Simulation summary

Compound, Space group, Case, Functional, Result
NbO₄Ti, "Cmmm, No. 65", -, WC, N(E) within ~0.2 eV of EF 0.589 states/eV per atom
CoTi, -, "slab cut parallel to the (110) plane, ~8 Å thick", DFT (LDA), N(E) within ~0.2 eV of EF 0.918 states/eV per atom; maximum site-projected spin moment 0.000 μ_B